Task: estimate the r2SCAN+U+rVV10 result for triclinic MoS2Cl3 (P-1).
Answer: net magnetic moment 0.00 μB per atom

Q: What does r2SCAN+rVV10 give for orthorhombic K2SiN2 (Ibam)?
A: The net magnetic moment is 0.00 μB per atom.